Computed values

* HfV2TiSi8 [Cm], +0.5% biaxial strain in the (001) plane: DFT (LDA) DOS within ~0.4 eV of E$_{F}$ 0.481 states/eV per atom
* monoclinic Sn$_{3}$SiSe$_{8}$ [C2/m], in the Ti$_{3}$SiSe$_{8}$ lattice: DFT (LDA) DOS within ~0.4 eV of E$_{F}$ 0.338 states/eV per atom
* WMo3O8 [P2/m]: revTPSS DOS within ~0.4 eV of E$_{F}$ 0.358 states/eV per atom
* orthorhombic MgAl$_{3}$B$_{8}$ [Pmmm], biaxially strained by +3.6% in the (001) plane: DFT (r2SCAN) DOS within ~0.4 eV of E$_{F}$ 0.113 states/eV per atom, energy difference ΔE with respect to the unstrained lattice 32.01 meV atom⁻¹, average of the two in-plane principal stresses (tension taken as positive) 14.94 GPa
* hexagonal Ta$_{4}$Al$_{3}$C$_{6}$ [P6$_{3}$/mmc]: DFT (r2SCAN) DOS within ~0.4 eV of E$_{F}$ 0.176 states/eV per atom
* monoclinic Sn$_{2}$CGe [Cm]: DFT (r2SCAN) DOS within ~0.4 eV of E$_{F}$ 0.080 states/eV per atom
* ZrTiGe2 [Pmma], +1% biaxial strain in the (001) plane: DFT-PBEsol DOS within ~0.4 eV of E$_{F}$ 0.563 states/eV per atom, energy difference ΔE with respect to the unstrained lattice 2.278 meV atom⁻¹, average of the two in-plane principal stresses (tension taken as positive) 1.909 GPa
* Pb3ZrPtS7 [I4mm]: DFT-PBE (remark: doubtful) DOS within ~0.4 eV of E$_{F}$ 0.237 states/eV per atom
* trigonal Sn$_{4}$ZrSe$_{9}$Te [P3m1]: r2SCAN+rVV10 DOS within ~0.4 eV of E$_{F}$ 0.118 states/eV per atom
* tetragonal Ti$_{3}$VO$_{8}$ [P-4m2]: LAK (remark: doubtful) DOS within ~0.4 eV of E$_{F}$ 0.227 states/eV per atom, spin polarization around the Fermi energy 99.56 %
* TaS2 [Pa-3]: DFT (LDA) DOS within ~0.4 eV of E$_{F}$ 0.812 states/eV per atom, total energy per atom referenced to the 2H (trigonal prismatic) polymorph 428.0 meV atom⁻¹
* orthorhombic Ta$_{4}$W$_{4}$SiCN$_{4}$ [C222], in the Ta$_{4}$Nb$_{4}$SiCN$_{4}$ lattice: DFT-PBE DOS within ~0.4 eV of E$_{F}$ 0.481 states/eV per atom
* Co8SiGe3 [P-6m2], at 5 GPa: WC DOS within ~0.4 eV of E$_{F}$ 1.216 states/eV per atom
* CoRuSi4 [I41/amd]: DFT-PBEsol DOS within ~0.4 eV of E$_{F}$ 0.492 states/eV per atom
* Hf3NbO8 [P-4m2], -1% biaxial strain in the (001) plane: DFT (r2SCAN) (remark: doubtful: the average over energy may be far from the value at the Fermi level itself, and can even change the other way) DOS within ~0.4 eV of E$_{F}$ 0.262 states/eV per atom
* trigonal Hf$_{3}$Mo$_{3}$C$_{2}$N$_{4}$ [P-3m1]: DFT-PBEsol DOS within ~0.4 eV of E$_{F}$ 0.450 states/eV per atom
* NiSbS [P213], +2.4% biaxial strain in the (001) plane: DFT-PBE DOS within ~0.4 eV of E$_{F}$ 0.453 states/eV per atom
* orthorhombic W$_{3}$VSe$_{6}$Te$_{2}$ [Pmm2]: PBE+D3(BJ) (remark: doubtful) DOS within ~0.4 eV of E$_{F}$ 0.310 states/eV per atom
* IrCo [R-3m]: SCAN DOS within ~0.4 eV of E$_{F}$ 1.062 states/eV per atom, highest spin moment of any atom 1.870 μ_B
* monoclinic HfTi$_{3}$N$_{4}$ [C2/m], biaxially strained by -2.4% in the (100) plane: DFT-PBE DOS within ~0.4 eV of E$_{F}$ 0.397 states/eV per atom, energy difference ΔE with respect to the unstrained lattice 19.92 meV atom⁻¹, average of the two in-plane principal stresses (tension taken as positive) -13.39 GPa
* monoclinic HfWO$_{4}$ [Pc]: DFT-PBE DOS within ~0.4 eV of E$_{F}$ 0.365 states/eV per atom
* klockmannite CuSe [P63/mmc]: PBE+D4 DOS within ~0.4 eV of E$_{F}$ 0.336 states/eV per atom
* Sn4C9Si3 [P3m1], at 6 GPa: rVV10 DOS within ~0.4 eV of E$_{F}$ 0.165 states/eV per atom
* orthorhombic ZrScPb$_{2}$ [Pmmm]: DFT (LDA) DOS within ~0.4 eV of E$_{F}$ 0.763 states/eV per atom